Computed values

Within r2SCAN+rVV10, Y2FeS4 (space group Cmc21) is found to have a net magnetic moment μ of 0.00 μB/atom. Within DFT-r2SCAN, P₂Se₆Sr (space group P2₁) is found to have a net magnetic moment μ of 0.00 μB/atom. Within DFT-r2SCAN, Fe3InO6 (space group Pc) is found to have a net magnetic moment μ of 0.00 μB/atom. Within DFT-r2SCAN, Ca₂H₈RuSr (space group P-3m1) is found to have a net magnetic moment μ of 0.00 μB/atom. Within r2SCAN+U, Fe₂NiO₆Si (space group P2/c) is found to have a net magnetic moment μ of 0.20 μB/atom. Within DFT-r2SCAN, C₂Mn₂ScTm (space group P-4m2) (remark: 4f moments left out) is found to have a net magnetic moment μ of 0.00 μB/atom. Within r2SCAN+rVV10, LaSbTe3 (space group P21) is found to have a net magnetic moment μ of 0.00 μB/atom. Within DFT-r2SCAN, AlGeMn₄Sn (space group Cm) is found to have a net magnetic moment μ of 0.00 μB/atom. CaSc2Si2 (space group Pnma) was studied in DFT-r2SCAN (remark: the magnetic order is undecided), where its net magnetic moment μ equals 0.06 μB/atom. AlBe₄NO₄ (space group R-3m) was studied in r2SCANh, where its net magnetic moment μ equals 0.00 μB/atom. Within DFT-r2SCAN, Cu₂LiNdO₄ (space group P4₂/mmc) (remark: 4f moments left out) is found to have a net magnetic moment μ of 0.00 μB/atom. Within DFT-r2SCAN, Ga₂S₅V₂ (space group R3m) is found to have a net magnetic moment μ of 0.00 μB/atom. NiO₆RuTa (space group Cmmm) was studied in r2SCAN+U, where its net magnetic moment μ equals 0.00 μB/atom. Be4AlC2HS (space group P63mc) was studied in DFT-r2SCAN, where its net magnetic moment μ equals 0.00 μB/atom. CaO₅UZn (space group Pm) was studied in DFT-r2SCAN, where its net magnetic moment μ equals 0.00 μB/atom. Within SCAN, Cs₄SiTe₄ (space group P-43n) is found to have a net magnetic moment μ of 0.00 μB/atom. Within r2SCAN+U+rVV10, O₇Ta₂V (space group Pnma) (remark: the magnetic order is undecided) is found to have a net magnetic moment μ of 0.10 μB/atom. Gd₂HI₄Li (space group Pmma) was studied in DFT-r2SCAN, where its net magnetic moment μ equals 0.00 μB/atom. InN₃Ti₂ (space group P-3m1) was studied in DFT-r2SCAN, where its net magnetic moment μ equals 0.00 μB/atom. HfNiS₃ (space group C2/m) was studied in r2SCAN+rVV10, where its net magnetic moment μ equals 0.00 μB/atom. Within DFT-r2SCAN, C₃MnTi₄ (space group P6₃/mmc) is found to have a net magnetic moment μ of 0.00 μB/atom. Fe4Ge3 (space group P-3m1) was studied in DFT-r2SCAN, where its net magnetic moment μ equals 0.00 μB/atom. Within r2SCAN+U, Br₂CoFLi (space group Amm2) is found to have a net magnetic moment μ of 0.00 μB/atom. Hf3MnRuAlO (space group F-43m) was studied in DFT-r2SCAN, where its net magnetic moment μ equals 0.00 μB/atom.